Formula & Space group & System & Functional & Remark & Result \\
\hline
Nb2O5 & Pmmn, No. 59 & - & r²SCAN+rVV10 & doubtful: it includes the strain energy of another functional's geometry & energy relative to the I4/mmm phase -186.8 meV atom⁻¹ \\
Pb7S4Se3 & R-3m, No. 166 & - & DFT-PBE & doubtful & average electron effective mass 0.14 mₑ \\
In3Ag5O4 & C2/m & at 5 GPa & DFT-PBEsol & - & cell volume per atom 15.6 Å³/atom \\
GaAlNAs & P3m1, No. 156 & - & DFT-PBEsol & - & average DOS within approximately ±0.2 eV of the Fermi level 0.146 states/eV per atom; Fermi velocity averaged over the Fermi surface 4.367 10⁵ m/s \\